Computed values

According to LAK on r2SCAN geometries, a Zn atom (bonded to 4 O; 3.57 Å from the defect) at an O vacancy (charge 0; the missing O was bonded to 4 Zn; nearest metals Zn at 1.7 Å, Zn at 1.8 Å, Zn at 1.9 Å, Zn at 2.1 Å and Zn at 3.2 Å) in amorphous indium zinc oxide with an atomic In:Zn ratio of 1:5 (remark: such values missed their lab check; a learned potential made the glass; it may ionize in a larger cell) has a ⁶⁷Zn quadrupole coupling constant (C_Q) of -20.7 MHz.
According to DFT-r2SCAN, a suspended 0.81 nm diameter [111]-oriented nanowire of AlOs (space group Pm-3m, no. 221) (20 atoms per repeat, as Al10Os10) (remark: this method missed its lab check on elements' work functions; partly reconstructed from the ideal cut; magnetic here, unlike the bulk, perhaps spuriously) has a work function of 4.80 eV.